First-principles data

When Sr₃V₂O₇ (space group No. 139) (at the lattice parameters of Sr₃Hf₂O₇) is calculated with PBE, the mean nearest-neighbour distance is 2.169 Å and the average nearest-neighbor distance at the 6-coordinate V site is 2.020 Å. We ran rev-vdW-DF2 on TiMoTe4 (space group P-6m2) (+2% uniaxial strain along [1-100], other dimensions held) and found that its mean nearest-neighbour distance is 2.762 Å, its shortest bond length from Ti to its first coordination sphere is 2.773 Å and its longest Ti bond length in the first coordination shell is 2.776 Å. We ran PBE on AuCdSb (space group No. 216) (uniaxial [001] strain of +2.4%, laterally clamped) and found that its mean nearest-neighbour distance is 2.914 Å, its shortest bond length from Au to its first coordination sphere is 2.914 Å and its longest Au bond length in the first coordination shell is 2.914 Å. When NaF (space group No. 225) (at the lattice parameters of AgF) is calculated with PBEsol, the mean nearest-neighbour distance is 2.444 Å and the average nearest-neighbor distance at the 6-coordinate Na site is 2.444 Å. When ordered Zr₀.₇₅Ti₀.₂₅C (space group No. 221) (at the lattice parameters of HfZr₃C₄) is calculated with r²SCAN, the mean nearest-neighbour distance is 2.347 Å and the average nearest-neighbor distance at the 6-coordinate Ti site is 2.347 Å. We ran PBE+D3(BJ) on SbAlSe₂Te (space group No. 160) (at the lattice parameters of SbGaSe₂Te) and found that its mean nearest-neighbour distance is 2.747 Å and its average nearest-neighbor distance at the 6-coordinate Al site is 2.736 Å. We ran LDA on Ta₂NbN₃ (space group No. 155) (biaxially strained by +1.6% in the (101̄0) plane, cell otherwise fixed) and found that its mean nearest-neighbour distance is 2.223 Å, its shortest bond length from Nb to its first coordination sphere is 2.232 Å and its longest Nb bond length in the first coordination shell is 2.245 Å. When beta-GaAlO₃ (under +1.8% shear between [001] and [010]) is calculated with PBEsol, the mean nearest-neighbour distance is 1.847 Å, the shortest bond length from Al to its first coordination sphere is 1.857 Å and the longest Al bond length in the first coordination shell is 2.023 Å. We ran PBE on K2NiF4-type Sr₂RuO₄ (biaxially strained by +1.6% in the (001) plane, cell otherwise fixed) and found that its mean nearest-neighbour distance is 2.146 Å, its shortest bond length from Sr to its first coordination sphere is 2.467 Å and its longest Sr bond length in the first coordination shell is 2.795 Å. We ran r²SCAN on In₂AlNAs₂ (space group No. 44) (under +1.2% shear between [001] and [010]) and found that its mean nearest-neighbour distance is 2.328 Å, its shortest bond length from In to its first coordination sphere is 2.295 Å and its longest In bond length in the first coordination shell is 2.583 Å. We ran PBE on Au₃Ag₂In₂Sn₂ (space group No. 44) (biaxially strained by -2.25% in the (100) plane, cell otherwise fixed) and found that its mean nearest-neighbour distance is 2.780 Å, its shortest bond length from Au to its first coordination sphere is 2.768 Å and its longest Au bond length in the first coordination shell is 2.866 Å. When BaMnO₃ (space group No. 186) (biaxially strained by +1.5% in the (0001) plane, cell otherwise fixed) is calculated with PBEsol, the mean nearest-neighbour distance is 2.083 Å, the shortest bond length from Ba to its first coordination sphere is 2.821 Å and the longest Ba bond length in the first coordination shell is 3.630 Å. We ran r²SCAN on Au₂In (space group No. 194) (at the lattice parameters of Cu₂In) and found that its mean nearest-neighbour distance is 2.583 Å and its mean radius of the first coordination shell around the gold site is 2.799 Å. We ran r²SCAN on In₂GaP₂Bi (space group No. 156) (biaxially strained by -1.5% in the (0001) plane, cell otherwise fixed) and found that its mean nearest-neighbour distance is 2.502 Å, its shortest bond length from In to its first coordination sphere is 2.555 Å and its longest In bond length in the first coordination shell is 2.889 Å. When LiLa₂RuO₆ (space group No. 14) (uniaxial [010] strain of +1.5%, laterally clamped) is calculated with PBE (remark: not the ground state), the mean nearest-neighbour distance is 2.076 Å, the shortest bond length from Ru to its first coordination sphere is 1.971 Å and the longest Ru bond length in the first coordination shell is 1.985 Å. When Ba₂Ta₂O₇ (space group No. 74) (biaxially strained by +2.25% in the (010) plane, cell otherwise fixed) is calculated with r²SCAN, the mean nearest-neighbour distance is 2.108 Å, the shortest bond length from Ta to its first coordination sphere is 1.950 Å and the longest Ta bond length in the first coordination shell is 2.066 Å. We ran PBEsol on Cd₄Zn₂S₃Se₃ (space group No. 156) (under +4.5% shear between [112̄0] and [0001]) and found that its mean nearest-neighbour distance is 2.481 Å, its shortest bond length from Cd to its first coordination sphere is 2.511 Å and its longest Cd bond length in the first coordination shell is 2.638 Å. When MnFe₂O₄ (space group No. 216) (at the lattice parameters of MnAl₂O₄) is calculated with PBEsol, the mean nearest-neighbour distance is 1.942 Å and the average nearest-neighbor distance at the 6-coordinate Fe site is 1.939 Å. When a sheet of InAl2GaSe6 (+3.6% biaxial strain in its plane) is calculated with PBE, the mean nearest-neighbour distance is 2.477 Å, the height difference Δz between the highest and lowest atoms is 6.062 Å, the shortest bond length from In to its first coordination sphere is 2.678 Å and the longest In bond length in the first coordination shell is 2.793 Å. When PtNiAl₃ (space group No. 156) (biaxially strained by -1.5% in the (112̄0) plane, cell otherwise fixed) is calculated with PBEsol, the mean nearest-neighbour distance is 2.432 Å, the shortest bond length from Pt to its first coordination sphere is 2.461 Å and the longest Pt bond length in the first coordination shell is 2.812 Å. We ran PBE+D3(BJ) on HfAsI (space group No. 156) (biaxially strained by +2% in the (0001) plane, cell otherwise fixed) and found that its mean nearest-neighbour distance is 2.751 Å, its shortest bond length from As to its first coordination sphere is 2.610 Å and its longest As bond length in the first coordination shell is 2.610 Å. When a sheet of WReO6 is calculated with PBE, the mean nearest-neighbour distance is 1.820 Å, the height difference Δz between the highest and lowest atoms is 6.375 Å, the unit-cell parameter a is 3.759 Å, the lattice constant b is 3.793 Å and the average nearest-neighbor distance at the 5-coordinate Re site is 1.878 Å. When ordered AlAs₀.₅Sb₀.₅ (space group No. 160) (biaxially strained by +2.4% in the (101̄0) plane, cell otherwise fixed) is calculated with PBEsol, the mean nearest-neighbour distance is 2.553 Å, the shortest bond length from Sb to its first coordination sphere is 2.640 Å and the longest Sb bond length in the first coordination shell is 2.718 Å. We ran PBEsol on Sn₄Ge₃Si₅ (space group No. 8) (biaxially strained by +3% in the (100) plane, cell otherwise fixed) and found that its mean nearest-neighbour distance is 2.520 Å, its shortest bond length from Ge to its first coordination sphere is 2.449 Å and its longest Ge bond length in the first coordination shell is 2.719 Å. When rock-salt NbN (at the lattice parameters of HfN) is calculated with PBEsol, the mean nearest-neighbour distance is 2.253 Å and the average nearest-neighbor distance at the 6-coordinate Nb site is 2.253 Å. When KScSiO4 (space group P63) (on the lattice of KAlSiO4) is calculated with r²SCAN, the mean nearest-neighbour distance is 1.818 Å and the average nearest-neighbor distance at the 4-coordinate Sc site is 1.944 Å. When NiMo₂ (space group No. 139) (at the lattice parameters of TiMo₂) is calculated with PBEsol, the mean nearest-neighbour distance is 2.678 Å and the average nearest-neighbor distance at the 8-coordinate Ni site is 2.743 Å. When SiPb (space group I-4m2) (on the lattice of SiSn) is calculated with PBE, the mean nearest-neighbour distance is 2.797 Å and the average nearest-neighbor distance at the 6-coordinate Pb site is 2.872 Å. When Ti2TaVSi4 (space group Pmmm) (+1.5% uniaxial strain along [010], other dimensions held) is calculated with r²SCAN, the mean nearest-neighbour distance is 2.541 Å, the shortest bond length from Ta to its first coordination sphere is 2.602 Å and the longest Ta bond length in the first coordination shell is 2.936 Å. When AgCuS (space group No. 129) (biaxially strained by +3.6% in the (100) plane, cell otherwise fixed) is calculated with PBEsol, the mean nearest-neighbour distance is 2.502 Å, the shortest bond length from Ag to its first coordination sphere is 2.660 Å and the longest Ag bond length in the first coordination shell is 2.913 Å. When CaSe (space group No. 225) (at the lattice parameters of CaS) is calculated with r²SCAN, the mean nearest-neighbour distance is 2.852 Å and the average nearest-neighbor distance at the 6-coordinate Se site is 2.852 Å. When ZrTiNbN₃ (space group No. 44) (biaxially strained by -2.4% in the (001) plane, cell otherwise fixed) is calculated with PBEsol, the mean nearest-neighbour distance is 2.121 Å, the shortest bond length from Ti to its first coordination sphere is 2.076 Å and the longest Ti bond length in the first coordination shell is 2.144 Å.